Simulation summary

N impurity at a Σ19 [1-10](331) symmetric tilt GB in fcc Cu, energetically preferred site, 1.11 nm² of boundary area per solute atom by r2SCAN => nearest Cu neighbor distance of the N solute 2.04 Å, Bader charge of the N solute -1.20 e, N solute Voronoi volume 8.4 Å^3